B3LYP-D4/C-PCM with no outer waters predicts that [Al(C$_{6}$H$_{4}$O$_{2}$)$_{2}$(H$_{2}$O)$_{2}$]⁻ in aqueous solution (octahedral, singlet, ligand bound by 4 phenolic O; ligand, in any protonation state: catecholate) has a bond length from Al to the ligand's phenolic O of 1.859 Å and an Al–O(water) bond distance of 2.069 Å.